Calculated properties

clean Cu(111), surface Cu atom (bonded to 8 Cu, and to C and Al of the adsorbate; 0.1 Å above the adsorbate-free surface's top heavy atom) beside the adsorbed product of the step AlMe* → Al* + Me* (earlier: AlMe3 monomer dissociates at its bond to Me, then the fragment gives Me to the face), adsorbed at an areal density of 1.14/nm² / PBEsol ΔSCF on r2SCAN+rVV10 geometries (remark: its lab check passed, but had no case like this; the product may have lower forms) / Cu 2p3/2 binding energy (referenced to the Fermi level, calibrated to one measured line): 932.80 eV / Cu 2p3/2 binding energy shift relative to the substrate peak: -0.01 eV
pristine Cu2O(111), surface Cu atom (bonded to O, and to Cl of the adsorbate; 0.7 Å below the adsorbate-free surface's top heavy atom; Cu-O 1.88 Å, Cu-adsorbate Cl 2.23 Å) beside reacted Si(nPr)Cl3 (split into C3H7Cl2Si (on Cu and O) and Cl (on Cu)), adsorbed at an areal density of 0.81/nm² / PBEsol ΔSCF on r2SCAN+rVV10 geometries (remark: its lab check passed, but had no case like this; another termination may be more stable; the surface is metastable, as it has a lower form; includes a rearrangement of the slab; its calibration, in a metal, may not carry over; other products may be lower; less sure for a transition metal in a compound) / binding energy Eb of the copper 2p3/2 level with respect to the vacuum level of the surface without adsorbates (calibrated to one measured line): 937.79 eV